r2SCAN on r2SCAN+rVV10 geometries run on Mo(110), with half a layer of O in threefold hollows (2×1), surface Mo atom (bonded to 2 O and 10 Mo, and to O of the adsorbate; 1.1 Å below the adsorbate-free surface's top heavy atom) beside reacted dicobalt hexacarbonyl tert-butylacetylene (rearranged), coverage 0.55 per nm² (remark: other products may be lower) finished: Bader charge of Mo (ground state) = 0.79 e, Bader charge of Mo (with the core hole, counting its charge) = 0.32 e